r2SCAN+D3(BJ)-ATM gives N₂Sc₃Sn₂Ti in P3m1, no. 156 (-1.6% biaxial strain in the (0001) plane) an electronic density of states near the Fermi level (within about 0.2 eV) of 0.365 states/eV per atom, an E(ε) − E(0) of 7.641 meV/atom and a direction-averaged in-plane stress σip (positive for tension) of -4.937 GPa.
DFT (PBEsol) gives CoNi₂Ru₅ in I4/mmm, no. 139 (at 16 GPa) an electronic density of states near the Fermi level (within about 0.2 eV) of 1.080 states/eV per atom, a spin polarization around the Fermi energy of -4.80 % and a maximum local spin moment of 1.148 Bohr magnetons.